amorphous InGaZnO4 (cooled at 270 K/ps), H atom (neighbours Ga at 1.80 Å (which has 4 O), Zn at 1.80 Å (4 O), Zn at 1.97 Å (4 O); nearest O at 2.39 and 2.40 Å) at interstitial H (charge -1; as H on metal; nearest metals Ga at 1.8 Å, Zn at 1.8 Å, Zn at 2.0 Å, Ga at 2.7 Å and In at 3.5 Å) by LAK on r2SCAN geometries (remark: such values missed their lab check, which had only other elements; a learned potential made the glass; usually not the lowest form at this charge) => C_Q(²H) 0.048 MHz, electric field gradient asymmetry parameter 0.58